The Ce_Si defect in zinc-blende Ge0.5Si0.5 was studied in DD-RSH-CAM, where its nearest-neighbour Ce–Ge distance, charge state +1 equals 2.77 Å, its cerium displacement from the lattice site in the +1 charge state equals 1.18 Å, its nearest-neighbour Ce–Ge distance, charge state -1 equals 2.79 Å and its cerium displacement from the lattice site in the -1 charge state equals 1.16 Å.
Within rev-vdW-DF2//r2SCAN+rVV10, the reaction O-H* + AlCl3 → O-AlCl2* + HCl (first ligand exchange) on amorphous SiO2 with 4.1 OH per nm² (1.45 nm² cell) (remark: r2SCAN+rVV10 missed its lab check on barriers; a lower path may exist; one patch of a glass that a learned potential made) is found to have an activation barrier from the adsorbed state of 0.69 eV, an ETS relative to separated reactants of -1.00 eV, a reverse barrier height with respect to the products in their adsorbed state of 0.06 eV and a max(Ej − Ei) over all states i and later states j of the reaction path, including the desorbed state of 0.90 eV.
Within HSE06-D3(BJ)//r2SCAN+rVV10, MoO2Cl2 adsorbed on a full inhibitor layer of (dimethylamino)trimethylsilane (bound by SiMe3(NMe2) → SiC3H9* + C2H6N*; 0.8 per nm²) on bare amorphous HfO2 (1.19 nm² cell) (remark: not checked against measurements; includes a rearrangement of the surface; one patch of a glass that a learned potential made) is found to have a molecular adsorption energy, E(surface + molecule) − E(surface) − E(molecule) of -1.78 eV.
Within r2SCAN-D4//ωB97X-D3(BJ), dissociative electron attachment to gas-phase TaCl4(NH2) yielding Cl⁻ and TaCl3(NH2) (remark: not checked against measurements) is found to have an Eth (thermochemical, 0 K) of 0.49 eV.
Bi-doped Si3Ge (P-4m2, 6.25% of Ge sites substituted, 7.5×10²⁰ cm⁻³) (ordered alloy, periodic array of neutral dopants, at the undoped r2SCAN lattice, no spin-orbit coupling) was studied in TASK on r2SCAN geometries (remark: not checked against measurements), where its change in VBM energy due to doping, with the host atom cores as reference equals -0.029 eV, its VBM spectral weight equals 99 %, its Bi character at the top of the valence band equals 2.7 %, its CBM shift upon doping, with host-core alignment equals -0.255 eV, its band-unfolding weight of the CBM state equals 88 % and its CBM weight on Bi equals 8.3 %.
One Ne atom in Si44N62H26 supercell representing amorphous SiN:H with 20 at% H was studied in rev-vdW-DF2 on r2SCAN+rVV10 geometries (remark: not checked against measurements; the glass is a bond-switching model), where its binding energy at the deepest site in the host (free gas as zero, negative if bound, median across 5 cells) equals 0.03 eV.
Within HSE06 on r2SCAN geometries, an H atom (neighbours Ga at 1.52 Å (which has 3 O), Ga at 1.90 Å (3 O); nearest O at 2.17 and 2.59 Å) at an O vacancy holding one H (charge -1; as H on metal; the missing O was bonded to 3 Ga; nearest metals Ga at 1.5 Å, Ga at 1.7 Å, Ga at 2.1 Å, Ga at 3.2 Å and Ga at 3.4 Å) in amorphous GaZnO_x (Ga/Zn = 5/1) (remark: such values missed their lab check, which had only other elements; a learned potential made the glass; metals trap two of the electrons, and in HSE06 such forms are almost never as stable as charge +1) is found to have a nuclear quadrupole coupling constant C_Q of ²H of 0.111 MHz and an electric-field-gradient (EFG) asymmetry η of 0.07.
Within RPBE//rev-vdW-DF2, CH3C(CH3)O adsorbed on Si/Ti-terminated Ti5Si3(0001) (remark: the same calculation in rev-vdW-DF2 missed its lab check on binding energies; its magnetic state may differ from rev-vdW-DF2's; the program warned about an electronic state) is found to have a harmonic Gibbs free energy of adsorption at 10 Pa and 200 °C of -0.12 eV, a harmonic Gibbs free energy of adsorption at 10 Pa and 300 °C of 0.17 eV and a harmonic Gibbs free energy of adsorption at 10 Pa and 400 °C of 0.44 eV.
the reaction Al(CH3CH(CH2)CH3)(Me-amd)* → Al(CH3CH(CH2)CH3)* + Me-amd* on Al-terminated RuAl(100) (Me-amd: N,N'-dimethylacetamidinate) was studied in harmonic transition-state theory on RPBE//rev-vdW-DF2, where its decadic logarithm of the forward rate coefficient in s⁻¹ at 200 °C equals 8.5, its decadic logarithm of the forward rate coefficient in s⁻¹ at 300 °C equals 9.6 and its decadic logarithm of the forward rate coefficient in s⁻¹ at 400 °C equals 10.3.
Aniline adsorbed on O-terminated TiN(111) with 1 ML O on the sites of the next N layer and H on 1/3 of the O atoms (0.93 nm² cell) was studied in r2SCAN+rVV10 (remark: not checked against measurements), where its molecular adsorption energy, E(surface + molecule) − E(surface) − E(molecule) equals -0.91 eV.
Within HSE06, Ga on Ba's site in tetragonal BaTiO3 (P4mm) (with the pure elements as reservoirs) (remark: the perfect host is probably unstable at 0 K; not checked against measurements) is found to have a defect formation energy at mid-gap of 3.78 eV, a preferred defect charge q with the electron chemical potential at mid-gap of 1 e, a formation energy in the +1 charge state with the Fermi level at the valence band maximum of 2.09 eV and a formation energy in the -1 charge state with the Fermi level at the valence band maximum of 7.89 eV.
the dissociative attachment process e + C2H6 → H + C2H5⁻ in the gas phase (parent molecule: ethane) was studied in B2GP-PLYP-D3(BJ)//ωB97X-D3(BJ) (remark: not checked against measurements), where its Eth (thermochemical, 0 K) equals 4.53 eV.
ZrO2:Al (6.25 cat%) in the monoclinic P21/c phase with compensating V_O on 1.56% of sites (clamped to the polar phase's (001) plane at 0% biaxial strain, in its own lowest orientation, one quasi-random Zr30Al2O63 cell) was studied in HSE06 on r2SCAN+rVV10 geometries (remark: not checked against measurements), where its energy above the polar Pca2_1 film equals -43.5 meV per formula unit.
Within GGA-PBEsol, the band of the N-H stretch of weakly hydrogen-bonded NH bonded to two Si (3 modes per cell) at the reacting site before the step N-H* + Hf(OMe)4 → N-Hf(OMe)3* + MeOH on β-Si3N4(0001) with 6.0 NH2 and 6.0 NH per nm² (1.5 nm² cell) is found to have an average interatomic distance in the bonds that stretch of 1.040 Å.
Ru in place of one Co atom in the top plane of the Co/Si-terminated CoSi2(110) surface was studied in rev-vdW-DF2, where its Ru height above the topmost atoms of the clean surface equals 0.20 Å, its off-site displacement of Ru equals 0.20 Å, its closest ruthenium–silicon contact distance equals 2.41 Å, its net charge on ruthenium (Bader partitioning) equals -1.07 e and its maximum host-atom displacement Δr_max equals 0.10 Å.
An O atom (bonded to 2 In, 1 Ga and 1 Zn; 2.37 Å from the defect) at an O vacancy (charge +2; the missing O was bonded to 3 Ga and 1 Zn; nearest metals Ga at 2.1 Å, Zn at 2.3 Å, Ga at 2.4 Å, Ga at 2.4 Å and Ga at 3.1 Å) in low-density a-InGaZnO4 (ρ = 5.53 g/cm³) was studied in HSE06 on r2SCAN geometries (remark: such values missed their lab check; a learned potential made the glass), where its ¹⁷O QCC (C_Q) equals 3.80 MHz.